Calculated properties

crystal, space group, method, electronic DOS in a window of about ±0.2 eV centered on the Fermi energy [states/eV per atom]
BaSrPt₂As₂, P3̄m1, DFT (LDA), 0.703